Computed values

1. NbW (P2_1/m, No. 11), in the unit cell of TaNb: AM05 near-Fermi-level density of states (DOS, window half-width ≈ 0.2 eV) 0.764 states/eV per atom, mean Fermi velocity ⟨v_F⟩ 5.522 10⁵ m/s
2. SnCu2Ca (P4/mmm, No. 123), in the unit cell of CaPd2Sn: PBEsol near-Fermi-level density of states (DOS, window half-width ≈ 0.2 eV) 0.460 states/eV per atom, mean Fermi velocity ⟨v_F⟩ 7.201 10⁵ m/s, direction-averaged ω_p 7.335 eV, bare in-plane plasma frequency ω_p,ab 6.340 eV, free-carrier plasma energy in the c direction 9.001 eV, (ρλ)_avg over directions 8.726 10⁻¹⁶ Ω m²
3. Sn2Cd3Se2Te3 (R3m, No. 160), in the unit cell of Pb3Sn2Se2Te3: MS0 near-Fermi-level density of states (DOS, window half-width ≈ 0.2 eV) 0.091 states/eV per atom
4. Ti2SrC2 (I4/mmm, No. 139): HSE06 near-Fermi-level density of states (DOS, window half-width ≈ 0.2 eV) 0.297 states/eV per atom, elastic constant C11 198.5 GPa, elastic constant C12 53.06 GPa, elastic constant C13 15.78 GPa, elastic constant C33 138.3 GPa, elastic constant C44 -1.13 GPa
5. SnPdNi2 (Cmcm, No. 63), in the unit cell of Ni2AuSn: PBEsol near-Fermi-level density of states (DOS, window half-width ≈ 0.2 eV) 0.671 states/eV per atom
6. Ga3InPSb3 (P3m1, No. 156), -2% [1-100] uniaxial strain: mBEEF near-Fermi-level density of states (DOS, window half-width ≈ 0.2 eV) 0.066 states/eV per atom
7. Al5Ag (Pmmm, No. 47): PBEsol near-Fermi-level density of states (DOS, window half-width ≈ 0.2 eV) 0.372 states/eV per atom
8. RuTa2 (I4/mcm, No. 140): SCAN near-Fermi-level density of states (DOS, window half-width ≈ 0.2 eV) 0.885 states/eV per atom
9. Pt6CaB2 (P6/mmm, No. 191): LDA near-Fermi-level density of states (DOS, window half-width ≈ 0.2 eV) 0.290 states/eV per atom
10. Al2Hf4CF (P-3m1, No. 164), in the unit cell of Hf4Al2CN: r²SCAN near-Fermi-level density of states (DOS, window half-width ≈ 0.2 eV) 0.341 states/eV per atom
11. RuTa5 (C2/m, No. 12), +3% [010] uniaxial strain, lateral dimensions fixed: PBEsol near-Fermi-level density of states (DOS, window half-width ≈ 0.2 eV) 0.685 states/eV per atom, E(ε) − E(0) 15.50 meV atom⁻¹, uniaxial normal stress (compression negative) 9.482 GPa
12. 1T-tantalum disulphide, +2.4% equibiaxial strain in (0001), other strain components zero: r²SCAN+D3(BJ) near-Fermi-level density of states (DOS, window half-width ≈ 0.2 eV) 0.587 states/eV per atom, mean Fermi velocity ⟨v_F⟩ 4.852 10⁵ m/s, E(ε) − E(0) 14.44 meV atom⁻¹, average in-plane normal stress (+ tensile, − compressive) 4.632 GPa
13. Ir2NbTiCa (I-4m2, No. 119): r²SCAN-L near-Fermi-level density of states (DOS, window half-width ≈ 0.2 eV) 0.627 states/eV per atom
14. Pt2YBa (Amm2, No. 38): WC near-Fermi-level density of states (DOS, window half-width ≈ 0.2 eV) 0.473 states/eV per atom, mean Fermi velocity ⟨v_F⟩ 4.834 10⁵ m/s
15. kotulskite (palladium monotelluride): optB88-vdW near-Fermi-level density of states (DOS, window half-width ≈ 0.2 eV) 0.558 states/eV per atom, mean Fermi velocity ⟨v_F⟩ 5.395 10⁵ m/s
16. Mg3Sc4Ru (P4/mmm): PBEsol+SOC near-Fermi-level density of states (DOS, window half-width ≈ 0.2 eV) 0.859 states/eV per atom
17. SrAu2GeSn (Imm2): r²SCAN near-Fermi-level density of states (DOS, window half-width ≈ 0.2 eV) 0.279 states/eV per atom
18. Ga2Cu2CaBa (P-3m1, No. 164): r²SCAN near-Fermi-level density of states (DOS, window half-width ≈ 0.2 eV) 0.757 states/eV per atom, direction-averaged ω_p 4.217 eV, bare in-plane plasma frequency ω_p,ab 5.045 eV, free-carrier plasma energy in the c direction 1.564 eV, (ρλ)_avg over directions 14.11 10⁻¹⁶ Ω m², resistivity–mean free path product in the basal plane 9.967 10⁻¹⁶ Ω m²
19. CoMn (Pmma, No. 51): HSE12 near-Fermi-level density of states (DOS, window half-width ≈ 0.2 eV) 0.392 states/eV per atom, mean Fermi velocity ⟨v_F⟩ 6.476 10⁵ m/s
20. LaAuGa6 (P4/mmm), -1% biaxial strain in the (100) plane: r²SCAN-L near-Fermi-level density of states (DOS, window half-width ≈ 0.2 eV) 0.263 states/eV per atom, E(ε) − E(0) 2.189 meV atom⁻¹, average in-plane normal stress (+ tensile, − compressive) -1.421 GPa
21. Al2Cu3Ag2 (C2/m, No. 12), -2% [001] uniaxial strain: HSE06 near-Fermi-level density of states (DOS, window half-width ≈ 0.2 eV) 0.238 states/eV per atom, E(ε) − E(0) 1.639 meV atom⁻¹, uniaxial normal stress (compression negative) -1.581 GPa
22. ZnPdLaGe2 (I-4m2, No. 119), (110) in-plane biaxial strain of +1%: HSE06 near-Fermi-level density of states (DOS, window half-width ≈ 0.2 eV) 0.188 states/eV per atom, E(ε) − E(0) 2.012 meV atom⁻¹, average in-plane normal stress (+ tensile, − compressive) 1.716 GPa
23. WVGe2Si2 (C2/m, No. 12): HSE06 near-Fermi-level density of states (DOS, window half-width ≈ 0.2 eV) 0.276 states/eV per atom
24. ZnIrCo2 (P4/mmm, No. 123): PBEsol+SOC near-Fermi-level density of states (DOS, window half-width ≈ 0.2 eV) 1.600 states/eV per atom, maximum site-projected spin moment 1.712 μ_B, largest orbital moment magnitude on any atom 0.125 μ_B